When an ultrathin sheet of AlIn₃Ga₂Se₆ is calculated with PET-OMat-S+D3(BJ) (machine-learned potential) (remark: doubtful: the cell and its end members may not have kept one structure), the mixing energy relative to isostructural AlGa₅Se₆ and AlIn₅Se₆ sheets is 3.83 meV/atom.